DFT results

At the BEEF-vdW on rev-vdW-DF2 geometries level, an ordered monolayer of the thiol C4H10S (R-SH → RS* + ½ H2, R = butyl) on bare TiC(100) (3.57 molecules per nm², 1 per cell) (remark: not checked against measurements) shows a reaction energy per molecule (from the uncoated surface and the gas, negative if favourable) of -0.68 eV and a work function of the uncoated surface of 4.66 eV. At the BEEF-vdW on rev-vdW-DF2 geometries level, an ordered monolayer of the thiol C12H23F3S (R-SH → RS* + ½ H2, R = 12,12,12-trifluorododecyl) on bare Al(111) (4.84 molecules per nm², 1 per cell) (remark: not checked against measurements; a thicker slab binds a little more weakly) shows a reaction energy per molecule (from the uncoated surface and the gas, negative if favourable) of -1.62 eV.